First-principles data

formula	symmetry	theory	energy of formation [eV/atom]
NpAc₂BaN₅	Immm	r²SCAN	-1.24
WCr	Imma	r²SCAN	0.18
Ba2PdAl4Si3	P-4m2	r²SCAN	-0.40
Pd7Pt5	Cm	r²SCAN	-0.02
IrSrCs₂O₆	Fm-3m	r²SCAN	-1.53
TiWCrMn	F-43m	r²SCAN	0.01
PdMgF₆	P-31c	r²SCAN	-2.35
Ru₅MgY₆	Immm	r²SCAN	-0.28
ZnAu₂LaSi	I-4m2	r²SCAN	-0.64
Cu₅U	F-43m	r²SCAN	0.02
CuPd₄Ni	P4/mmm	r²SCAN	-0.05
K₂GeCl₄F₂	C2/m	r²SCAN	-2.05
Mg6PdIn3	P21/m	r²SCAN	-0.23
Ca₄SrBa	P2/m	r²SCAN	0.03
YbAgRb₂Cl₆	Fm-3m	r2SCAN+rVV10	-2.07
HfMnB4	Cmmm	r²SCAN	-0.67
MnAu5	Cmmm	r²SCAN	-0.15
Fe₅V₂SiB₂	P4/mbm	r²SCAN	-0.28
RhW₃Nb₄	Pmmm	r²SCAN	-0.13
YMgZn	Pnma	r²SCAN	-0.30
Al₃CrLa₂	R-3m	r²SCAN	-0.40
Mn₂Yb₂O₇	Fd-3m	r2SCAN+U	-2.73
Ir₂Sc₇S₂	Imm2	r²SCAN	-1.23
LiVOF4	P21/c	r²SCAN	-3.00
ScYGeSe	R3m	r²SCAN	-1.51
CsRbHfO3	C2/c	r²SCAN	-2.68
AlRbH₂	Pnma	r²SCAN	-0.25
MgRb₂Po₂	Ibam	r2SCAN+rVV10	-1.05
Sr4MgIn	P4/mmm	r²SCAN	-0.21
ZnPtRhTa	I-4m2	r²SCAN	-0.67
Sn₄Ir₄La₃	I-43m	r²SCAN	-0.65
TiCe₃K₃Se₈	R-3m	r2SCAN+rVV10	-1.82